Simulation summary

Heusler Cu2CoSn by LDA (remark: not the ground state) → density of states within about 0.2 eV of the Fermi level 0.783 states/eV per atom, mean Fermi velocity 4.081 10⁵ m/s, spin polarisation near the Fermi level -27.73 %, largest spin moment on one atom 0.499 μB
Mn2PF [Pm, no. 6] by PBE → energy of formation -0.83 eV per atom
Cd3Zn5S8 (cadmium zinc sulfide) [P3m1, no. 156], +3% [1-100] uniaxial strain by r2SCAN → calculated smallest direct gap 1.686 eV
HfGeZrTiO8 [I-4, no. 82], +2.4% (001) biaxial strain by HSE06 → calculated band gap 4.66 eV
Cd2Hg4S3Te3 [P3m1, no. 156] by PBEsol → energy of formation -0.25 eV per atom
ScSbSe2Te, sheet by HSE06 → calculated band gap 1.62 eV
TaSi4C5 [Imm2, no. 44] by PET-MAD-S 1.6 (machine-learned potential) → volume 11.1 Å³ per atom
4H-SiC [P63mc], -2.4% biaxial strain in the (0001) plane by PBEsol → lattice constant a 3.006 Å, lattice constant c 10.13 Å, density 3.358 g/cm³, mean distance to the nearest neighbour 1.853 Å, shortest distance from Si to its first shell of neighbours 1.852 Å, longest distance from Si to its first shell of neighbours 1.888 Å [measured: unstrained SiC (4H, P63mc): a = 3.08 Å (may contain about 1 at% Al, X-ray diffraction), density = 3.2 g/cm³]